[r²SCAN] LuY2Pt2 (No. 127): cell volume per atom = 23 Å3/atom
[r2SCAN+U] Mn2FeWO6 (No. 1): cell volume per atom = 11 Å3/atom
[GGA-PBE] RbPbLuF6 (No. 7): cell volume per atom = 20 Å3/atom
[r²SCAN] MnGaAl (No. 139): cell volume per atom = 15 Å3/atom